DFT results

When zinc-blende Sn₀.₅Ge₀.₅ is calculated with PET-OMAD-S (machine-learned potential), the formation enthalpy is 0.03 eV/atom.

We ran vdW-DF-C09 on TaW₂ (space group No. 194) and found that its average DOS within approximately ±0.4 eV of the Fermi level is 0.827 states/eV per atom.